First-principles data

r2SCAN+rVV10 gives a free-standing (001) film of 6 cation layers cut from monoclinic (P21/c) HfO2 (2×1 cell, bare, doped with 1 La for Hf and 1 F for O per 53 Å² cell, dopants in the second cation layer) (remark: this method missed its lab check; includes a lasting rearrangement of the host) a segregation energy from the film's middle (negative if favorable) of -0.560 eV per La.
one-shot HSE06 on r2SCAN+rVV10 orbitals and geometries gives a slab model of the orthorhombic Pca21 ZrO2 (001) surface (free-standing, 6 cation layers) (polar axis c, 1×2 cell, with 2 × (OH⁻ added on the positive face and H⁺ added on the negative face), doped with 2 La for Zr and 1 O vacancy per 53 Å² cell, dopants in the outermost cation layer at the polarization's positive face) (remark: the same calculation in r2SCAN+rVV10 missed its lab check; the doped film is only metastable with the dopants in the middle; includes a rearrangement of a face with the dopants in the middle) a segregation energy from the film's middle (negative if favorable) of -0.762 eV per La.